First-principles data

According to HSE06 ΔSCF on r2SCAN+rVV10 geometries, a surface Zn atom (bonded to 3 O, and to F of the adsorbate; 1.7 Å below the adsorbate-free surface's top heavy atom) beside intact adsorbed SiF4 on clean a-InGaZnO4 slab (at a coverage of 0.86/nm²) (remark: its lab check passed, but had no case like this; one small patch, and a learned potential made the glass) has a core-level Zn 2p3/2 binding-energy shift (relative to the substrate's own line) of 0.89 eV.